Simulation summary

Formula; Symmetry; Method; Remark; Result
Hf3SiN; Cmcm, orthorhombic; DFT-r2SCAN; -; "intermediate-to-maximum principal plasma frequency ratio 0.69; flat-surface solar absorptance 46 %; light transmittance τv of a layer of thickness 10 nm under daylight illumination 29 %; plasmonic figure of merit −ε′/ε″ at 532 nm 0.00; reflectivity R(λ = 532 nm) 47 %; polarization contrast in reflectance at 532 nm 6 points"
NbVW2; Immm, orthorhombic; DFT-r2SCAN; -; "intermediate-to-maximum principal plasma frequency ratio 0.98; flat-surface solar absorptance 34 %; light transmittance τv of a layer of thickness 200 nm under daylight illumination 0.00 %; plasmonic figure of merit −ε′/ε″ at 555 nm 0.07; reflectivity R(λ = 555 nm) 57 %; polarization contrast in reflectance at 555 nm 2 points"
Y2NiB10; Pbam, orthorhombic; DFT-r2SCAN; -; "intermediate-to-maximum principal plasma frequency ratio 0.95; flat-surface solar absorptance 54 %; light transmittance τv of a layer of thickness 10 nm under daylight illumination 35 %; plasmonic figure of merit −ε′/ε″ at 633 nm 0.00; reflectivity R(λ = 633 nm) 43 %; polarization contrast in reflectance at 633 nm 11 points"
Hf2Sn; Pnma; DFT-r2SCAN; -; "intermediate-to-maximum principal plasma frequency ratio 0.84; flat-surface solar absorptance 45 %; light transmittance τv of a layer of thickness 10 nm under daylight illumination 21 %; plasmonic figure of merit −ε′/ε″ at 633 nm 0.00; reflectivity R(λ = 633 nm) 53 %; polarization contrast in reflectance at 633 nm 6 points"
NbCoSi; Pnma; DFT-r2SCAN; -; "intermediate-to-maximum principal plasma frequency ratio 0.89; flat-surface solar absorptance 43 %; light transmittance τv of a layer of thickness 10 nm under daylight illumination 18 %; plasmonic figure of merit −ε′/ε″ at 633 nm 0.00; reflectivity R(λ = 633 nm) 55 %; polarization contrast in reflectance at 633 nm 4 points"
NbPtGe; Pnma, orthorhombic; DFT-r2SCAN; -; "intermediate-to-maximum principal plasma frequency ratio 0.98; flat-surface solar absorptance 47 %; light transmittance τv of a layer of thickness 10 nm under daylight illumination 20 %; plasmonic figure of merit −ε′/ε″ at 633 nm 0.00; reflectivity R(λ = 633 nm) 51 %; polarization contrast in reflectance at 633 nm 7 points"
Fe5Al6; I4/mmm, tetragonal; DFT-r2SCAN; -; "intermediate-to-maximum principal plasma frequency ratio 1; flat-surface solar absorptance 50 %; light transmittance τv of a layer of thickness 10 nm under daylight illumination 31 %; plasmonic figure of merit −ε′/ε″ at 633 nm 0.00; reflectivity R(λ = 633 nm) 48 %; polarization contrast in reflectance at 633 nm 4 points"
Pd2GaTe; P2_1/c, monoclinic; DFT-r2SCAN; -; "intermediate-to-maximum principal plasma frequency ratio 0.78; flat-surface solar absorptance 44 %; light transmittance τv of a layer of thickness 10 nm under daylight illumination 25 %; plasmonic figure of merit −ε′/ε″ at 633 nm 0.00; reflectivity R(λ = 633 nm) 51 %; polarization contrast in reflectance at 633 nm 9 points"
Y3GaC; Pm-3m, cubic; DFT-r2SCAN; only rough, in a semimetal; intermediate-to-maximum principal plasma frequency ratio 1
Hg8In; I4/mmm, tetragonal; DFT-r2SCAN; -; "intermediate-to-maximum principal plasma frequency ratio 0.98; flat-surface solar absorptance 31 %; plasmonic figure of merit −ε′/ε″ at 1550 nm 4.55; reflectivity R(λ = 1550 nm) 95 %; polarization contrast in reflectance at 1550 nm 1 points"
Bi4InSe7; P-3m1; r2SCAN+rVV10; -; "intermediate-to-maximum principal plasma frequency ratio 1; flat-surface solar absorptance 53 %; light transmittance τv of a layer of thickness 10 nm under daylight illumination 22 %; plasmonic figure of merit −ε′/ε″ at 633 nm 0.00; reflectivity R(λ = 633 nm) 44 %; polarization contrast in reflectance at 633 nm 3 points"
Ti4MoN4; I4/m, tetragonal; DFT-r2SCAN; -; "intermediate-to-maximum principal plasma frequency ratio 1; flat-surface solar absorptance 38 %; light transmittance τv of a layer of thickness 10 nm under daylight illumination 19 %; plasmonic figure of merit −ε′/ε″ at 633 nm 0.01; reflectivity R(λ = 633 nm) 62 %; polarization contrast in reflectance at 633 nm 6 points"
FeCo2; P4/mmm; DFT-r2SCAN; -; "intermediate-to-maximum principal plasma frequency ratio 1; flat-surface solar absorptance 35 %; light transmittance τv of a layer of thickness 10 nm under daylight illumination 27 %; plasmonic figure of merit −ε′/ε″ at 633 nm 0.08; reflectivity R(λ = 633 nm) 52 %; polarization contrast in reflectance at 633 nm 0 points"
Co3Ni5; Cmmm, orthorhombic; DFT-r2SCAN; -; "intermediate-to-maximum principal plasma frequency ratio 0.98; flat-surface solar absorptance 28 %; light transmittance τv of a layer of thickness 10 nm under daylight illumination 17 %; plasmonic figure of merit −ε′/ε″ at 633 nm 0.43; reflectivity R(λ = 633 nm) 66 %; polarization contrast in reflectance at 633 nm 3 points"
Sc2Zr; C2/m, monoclinic; DFT-r2SCAN; -; "intermediate-to-maximum principal plasma frequency ratio 0.82; flat-surface solar absorptance 43 %; light transmittance τv of a layer of thickness 10 nm under daylight illumination 20 %; plasmonic figure of merit −ε′/ε″ at 633 nm 0.00; reflectivity R(λ = 633 nm) 56 %; polarization contrast in reflectance at 633 nm 5 points"
Hf2CS MAX phase; -; DFT-r2SCAN; -; "intermediate-to-maximum principal plasma frequency ratio 1; flat-surface solar absorptance 46 %; light transmittance τv of a layer of thickness 10 nm under daylight illumination 40 %; plasmonic figure of merit −ε′/ε″ at 633 nm 0.32; reflectivity R(λ = 633 nm) 55 %; polarization contrast in reflectance at 633 nm 24 points"